First-principles data

When Sr2ScInSe5 (space group Cmc21) is calculated with r2SCAN+rVV10, the shear modulus μ is 25.4 GPa, the Young modulus is 64.2 GPa, the Poisson's ratio (μ) is 0.26, the theoretical density is 5.09 g/cm³, the B is 44.5 GPa and the Ranganathan–Ostoja-Starzewski anisotropy index is 0.28.
When Ca2Fe2O7 (calcium iron oxide) (space group Imma) is calculated with r2SCAN+U, the shear modulus μ is 89.4 GPa, the Young modulus is 223 GPa, the Poisson's ratio (μ) is 0.25, the theoretical density is 4.16 g/cm³, the B is 147 GPa and the Ranganathan–Ostoja-Starzewski anisotropy index is 0.12.